formula & system & method & remark & ¹⁷O quadrupolar coupling constant C_Q [MHz] \\
\hline
amorphous form of InGaZnO$_{4}$ & O atom (bonded to 1 Ga and 3 Zn; to 1 Ga and 2 Zn without the defect; 2.62 Å from the defect) at an O vacancy holding one H (charge -1; as H on metal; the missing O was bonded to 2 Ga and 1 Zn; nearest metals In at 2.0 Å, In at 2.1 Å, In at 2.4 Å, Ga at 2.8 Å and Ga at 3.5 Å) & LAK on r²SCAN geometries & such values missed their lab check; a learned potential made the glass; it may ionize in a larger cell; metals trap two of the electrons, and in HSE06 such forms are almost never as stable as charge +1; the sign means little, as η is near 1 & -2.42 \\